Simulation summary

Within SevenNet-0 (machine-learned potential), AuAg₇InSn in Pm, #6 (-0.8% strain applied along the [001] axis) is found to have a mean atomic volume of 19.5 Å^3/atom. SnSi₆C₇ in R3m, #160 (under an applied pressure of 2 GPa) was studied in GFN1-xTB (tight binding), where its electron effective mass equals 0.76 m_0.